Crystal & System & Functional & Remark & log10(θ) at adsorption-desorption equilibrium for the intact molecule, 250 °C, reactions ignored \\
\hline
amorphous HfO2 with 6.7 OH per nm², carrying the product of O-H* + WF6 → O-WF5* + HF & H2 adsorbed, 1.19 nm² cell, gas at 10 Pa & transition-state theory on optB88-vdW//r²SCAN+rVV10 & not checked against measurements; one patch of a glass that a learned potential made; the precursor's own reaction is doubtful & -7.9 \\